Calculated properties

Q: What does r2SCAN + SOC give for free holes in hexagonal RbZnF$_3$ (remark: The holes are so heavy that they may hop rather than move in bands, which the calculation assumes)?
A: The Seebeck coefficient at 300 K and a carrier concentration of 1e+18 cm⁻³ is 810 μV/K, the Seebeck coefficient at 300 K and a carrier concentration of 1e+19 cm⁻³ is 612 μV/K, the Seebeck coefficient at 300 K and a carrier concentration of 1e+20 cm⁻³ is 413 μV/K and the Seebeck coefficient at 300 K and a carrier concentration of 1e+21 cm⁻³ is 214 μV/K.